| crystal | space group | method | density [g/cm³] | energy above competing phases [meV/atom] | cohesive energy [eV/atom] | states at Fermi level [per eV per atom] |
|---|---|---|---|---|---|---|
| C3Hf4Sb | P63/mmc, No. 194 | r2SCAN | 12.21 | 5 | 7.36 | 0.22 |